According to HISS, an O vacancy near the interface of amorphous La2O3 on amorphous HfO2 (0.4 Å into the amorphous HfO2 from interface 2, at a site bonded to 3 Hf + 1 La) (remark: one site in one model; shallow levels aren't counted; a lower structure may be missing) has a stable charge state q at E_F = E_V (amorphous La2O3) of 2 e and a thermodynamically stable charge state for E_F at the a-La2O3 CBM of -2 e.
According to r2SCAN, an O vacancy with added F near the interface of amorphous La2O3 on amorphous SiO2 (2.4 Å into the amorphous La2O3 from interface 1) (remark: one site in one model; shallow levels aren't counted; includes a wider rearrangement of the stack) has a stable charge state q at E_F = E_V (amorphous La2O3) of 1 e and a thermodynamically stable charge state for E_F at the a-La2O3 CBM of -1 e.